Calculated properties

Task: estimate the r2SCAN+rVV10 result for the (110) surface plane of KInTe₂ (I4/mcm, no. 140) (top layer half a plane of K, then Te).
Answer: surface energy 0.31 J m⁻²